Simulation summary

Formula & System & Functional & Remark & Interaction potential at an internuclear distance of 0.8 Å [eV] & Interaction potential at an internuclear distance of 0.9 Å [eV] & Interaction potential at an internuclear distance of 1 Å [eV] \\
\hline
isolated neutral Mo–Hf atom pair & state: lowest found, energy reference: free atoms & scalar-relativistic PBE0 & not checked against measurements & 591.9 & 349.9 & 208.5 \\